With HSE06 on r2SCAN geometries, we obtain for an O atom (bonded to 1 Ga and 3 Zn; 3.64 Å from the defect) at interstitial H (charge -1; as a hydroxyl; nearest metals Zn at 2.5 Å, Zn at 2.5 Å, Zn at 2.5 Å, Zn at 2.8 Å and Ga at 3.2 Å) in amorphous mixed oxide of indium, gallium and zinc in the atomic proportions 1:1:4 (remark: such values missed their lab check; a learned potential made the glass; it may ionize in a larger cell; metals trap two of the electrons, and in HSE06 such forms are almost never as stable as charge +1) a quadrupole coupling C_Q of ¹⁷O of 1.97 MHz.
Calculations on vacancy-assisted vanadium migration in Al3Ni2 in P-3m1 (substitutional on the Ni site, paired with V_Ni) with RPBE on r2SCAN geometries (remark: not checked against measurements) yield a solute-vacancy binding energy (positive if they attract) of 0.72 eV.
Calculations on SF6 on fluorinated rutile SnO2(110) (4.7 terminal F and 4.7 bridging F per nm²) (associative (non-dissociative) adsorption at 0.78 nm⁻²) with r2SCAN+rVV10 yield a net Bader charge on the adsorbate of 0.00 e and a vacuum level shift on adsorption of -0.16 eV.
With ωB97M-V/SMD//B3LYP-D4, we obtain for the first intermediate in the aqueous cleavage of the Si-H bond of SiH(NH2)2-H (a cluster model of hydrogen-rich nitride or polysilazane) by F⁻ (3 further explicit waters, etchant at 1 mol/L, associative path; at this point: adduct) a Si-H Wiberg bond order (bond to the leaving group) of 0.86, an intrinsic atomic orbital charge on the central Si of 1.28 e, an intrinsic atomic orbital charge on the leaving H of -0.23 e and a Si-O Wiberg bond order (new bond) of 0.66.
With DD-r2SCAN, we obtain for the Li_i–Sn_Hf pair in m-HfO2 (net magnetization 0 μB (q = +1), 1 μB (q = 0)) (remark: one charge is never the lowest (negative U); from an extrapolated curve; such barriers missed their lab check, and real ones can be far lower) a classical capture barrier from the configuration-coordinate curves (electron capture at charge +1) of 0.00 eV and a Marcus capture barrier (electron capture at charge +1) of 0.00 eV.
Calculations on an O atom (bonded to 3 Ga; 1.75 Å from the defect) at an O vacancy with one H 3.9 Å away (charge +1; as H on metal; the missing O was bonded to 3 Ga; the metals nearest to the vacant site are Ga at 1.8 Å, Ga at 2.1 Å, Ga at 2.4 Å, Ga at 2.9 Å and Ga at 3.2 Å) in amorphous Ga-Zn oxide (Ga:Zn = 5:1) with DFT (r2SCAN) (remark: such values missed their lab check; a learned potential made the glass) yield a quadrupole coupling C_Q of ¹⁷O of 5.26 MHz and a field-gradient asymmetry η of 0.74.
With hybrid DFT (HSE06), we obtain for V_O–2H complex near the interface of a-HfO2 on a-InGa3Zn2O8 (0.7 Å deep in a-InGa3Zn2O8, measured from interface 1) (remark: one site in one model; a nearby site is lower; a lower state of another sort isn't counted; a lower structure may be missing; the passivant doesn't stay bonded at the defect; includes a wider rearrangement of the stack; not checked against measurements) a binding energy (positive if bound) relative to 2 free H atoms (Fermi level at the VBM of amorphous InGa3Zn2O8) of 11.37 eV, a binding energy (positive if bound) relative to 2 free H atoms (Fermi level at mid-gap of amorphous InGa3Zn2O8) of 8.51 eV and a binding energy (positive if bound) relative to 2 free H atoms (Fermi level at the CBM of amorphous InGa3Zn2O8) of 5.65 eV.
With LC-ωPBE-D3(BJ)/SMD//B3LYP-D4, we obtain for the aqueous reaction CH3C(O)OOH + H12OSi6 (SMILES O[SiH]1[SiH2][SiH2][SiH2][SiH2][SiH2]1) → CH3COOH + H12O2Si6 (SMILES O[SiH]1O[SiH2][SiH2][SiH2][SiH2][SiH2]1) (un-ionized molecules at 1 M in pure water, without explicit solvation) (remark: checked against only a few measurements) a Gibbs energy of reaction at 25 °C of -507.8 kJ/mol.
Calculations on iron atom replacing hafnium in a free-standing 1T-HfSe2 monolayer with hybrid DFT (HSE06) (remark: a shallow level, mostly set by the cell's size; depends on the cell's size; such values missed their lab check) yield a transition level above valence band (0/-1) of 0.22 eV, a transition level below conduction band (0/-1) of 1.14 eV and a transition level relative to the vacuum level (0/-1) of -5.91 eV.
Calculations on C on O's site next to a vacancy of O in beta-Ga2O3 in C2/m (on the O site with 3 Ga neighbours at a mean 1.91 Å and the O site with 4 Ga neighbours at a mean 2.01 Å, net spin 1 μB at charge +1 and 0 μB at charge 0, in a metastable form at charge +1) with HISS (remark: one charge is never the lowest (negative U); such values missed their lab check) yield an emission width at 0 K (electron capture at charge +1) of 0.57 eV.
With binary-encounter-Bethe (BEB) theory on G0W0 levels//ωB97X-D3(BJ), we obtain for gaseous TMCTS (name: 2,4,6,8-tetramethylcyclotetrasiloxane) (remark: this method missed its lab check) a peak total electron-impact ionization cross section of 31.4 Å².
Calculations on an O atom (bonded to 2 In and 1 Ga at 1.80 to 2.16 Å) in amorphous mixed oxide of indium, gallium and zinc in the atomic proportions 3:2:1 (no defects, quench #6) with r2SCAN with semicore states (remark: such values missed their lab check; a learned potential made the glass) yield a quadrupole coupling C_Q of ¹⁷O of 5.13 MHz.